formula  space group  theory  remark  ΔH$_{f}$ [eV atom⁻¹]
ordered Sr$_{0.5}$Ca$_{0.5}$ZrO$_{3}$  Imm2  GGA-PBEsol  doubtful: it includes the strain energy of another functional's geometry  -3.4
Na4HgTl3  P-4m2  PET-OMAD-S (machine-learned potential)  -  -0.2
Ag2Cu2PCl  P4mm  GGA-PBEsol  doubtful: it includes the strain energy of another functional's geometry  0.1
TaNb3Sb4  Pmm2  MACE-MPA-0+D3(BJ) (machine-learned potential)  -  -0.1